Computed values

r2SCAN+rVV10 gives VHgSeS in R3m a size of the spin moment per vanadium atom with spin-orbit interaction included of 0.86 μ_B and a net μ_spin (SOC) of 0.94 μB per formula unit.

r2SCAN predicts that PuAcCaO6 in P-31c has a size of the spin moment per plutonium atom with spin-orbit interaction included of 1.07 μ_B.

r2SCAN+rVV10 gives TiBeNaTe3 in P21/m a size of the spin moment per titanium atom with spin-orbit interaction included of 0.91 μ_B and a net μ_spin (SOC) of 1.00 μB per formula unit.

r2SCAN predicts that Pd9VTa2 in P4/mmm has a size of the spin moment per vanadium atom with spin-orbit interaction included of 2.34 μ_B.